Calculated properties

ωB97X-D3(BJ) gives the reactant complex (RC) for the ligand-exchange reaction RhH(CO)4 + AlCl3 → RhCl(CO)4 + AlHCl2 in the gas phase (singlet state) a length of the Rh–H bond that is cleaved in the reaction of 1.57 Å, a bond order (Mayer) of the Rh–H bond broken on going from reactants to products of 0.82, a length of the Al–Cl bond that is cleaved in the reaction of 2.13 Å, a bond order (Mayer) of the Al–Cl bond broken on going from reactants to products of 1.10, a d(Rh–Cl) for the bond formed by the reaction of 3.75 Å and a Rh-Cl Mayer bond order (bond formed by the reaction) of 0.00.
ωB97X-D3(BJ) gives gaseous RhH2F (name: fluorodihydridorhodium) (remark: a species has a lower, rearranged form) a centre-to-ligand Rh–H distance of 1.501 Å, a Rh–F distance of 1.858 Å, an angle subtended at Rh by F and H of 98 ° and a θ_H-Rh-H of 82 °.
ωB97X-D3(BJ) gives gaseous RhH(PF3) (name: hydrido(trifluorophosphine)rhodium) a Rh–H distance of 1.521 Å, a Rh–P distance of 2.046 Å and an angle subtended at Rh by H and P of 79 °.
ωB97X-D3(BJ) gives the gas-phase formation of RhH(CO)2 and SiH3SiH2Cl from RhCl(CO)2 and Si2H6 via ligand exchange a new Rh–H bond length in the first product of 1.52 Å, a BO_Mayer(Rh–H) of the new bond in product 1 of 0.92, a Rh Hirshfeld charge (first product) of 0.08 e, a newly formed Si–Cl bond distance in product 2 of 2.06 Å, a Mayer bond order (MBO) of the newly formed Si–Cl bond in the second product of 1.11 and a Si Hirshfeld charge (reaction site, product 2) of 0.25 e.
ωB97X-D3(BJ) predicts that gaseous RhH2Cl⁻ (doublet, anion of: chlorodihydridorhodium) has a centre-to-ligand Rh–H distance of 1.550 Å, a Rh–Cl distance of 2.419 Å, an angle subtended at Rh by Cl and H of 146 ° and a θ_H-Rh-H of 68 °.
ωB97X-D3(BJ) predicts that the gas-phase ligand exchange Rh(hfac)(CO)2 + AlH3 → RhH(CO)2 + AlH2(hfac) (hfac: hexafluoroacetylacetonate) has a new Rh–H bond length in the first product of 1.52 Å, a BO_Mayer(Rh–H) of the new bond in product 1 of 0.92, a Rh Hirshfeld charge (first product) of 0.08 e, a newly formed Al–O bond distance in product 2 of 1.87 Å, a Mayer bond order (MBO) of the newly formed Al–O bond in the second product of 1.28 and a Hirshfeld charge at the Al center of the second product of 0.45 e.
ωB97X-D3(BJ) predicts that gaseous RhHF2⁻ (doublet, anion of: difluorohydridorhodium) has a Rh–H distance of 1.520 Å, a centre-to-ligand Rh–F distance of 1.959 Å, a θ_F-Rh-F of 171 ° and an angle subtended at Rh by F and H of 94 °.
ωB97X-D3(BJ) predicts that the transition state of the gas-phase abstraction RhH(CO)4 + H → Rh(CO)4 + H2 (doublet path) has a distance between the Rh and H atoms of the bond being broken of 1.59 Å, a Mayer bond order of the breaking Rh–H bond of 0.74, a forming H–H bond length of 1.73 Å and a forming-bond H-H bond order (Mayer) of 0.05.
PBE0-D3(BJ) gives gaseous RhH(PF3)4 a distance from the central Rh to the ligand H atom of 1.593 Å, a minimum Rh-P distance from the central atom to a ligand of 2.211 Å, a maximum Rh-P distance between the central atom and its ligands of 2.226 Å, an IAO net atomic charge on the central rhodium atom of 0.00 e and a QTAIM charge on the central Rh of -0.19 e.
ωB97X-D3(BJ) gives the TS of the silylation RhH(CO)4(g) + Si2H6(g) → Rh(SiH3)(CO)4(g) + SiH4(g) (singlet PES) a distance between the Rh and H atoms of the bond being broken of 2.26 Å, a Mayer bond order of the breaking Rh–H bond of 0.14, a breaking Si-Si bond distance of 2.56 Å, a Mayer bond order for the silicon–silicon bond being cleaved of 0.49, a distance between the Rh and Si atoms of the bond being made of 3.15 Å and a Mayer bond order between the bond-forming Rh and Si atoms of 0.19.